YScInN3 (Pmmm)
functional: PET-MAD-S 1.6+D3(BJ) (machine-learned potential)
average volume per atom: 12.8 Å³ per atom

aluminum tantalate (C2/m), uniaxial strain ∥ [010]: +4.5%
functional: DFT-PBE
longest Al–neighbour distance in the first coordination sphere: 2.035 Å
average transverse strain: -1.031 %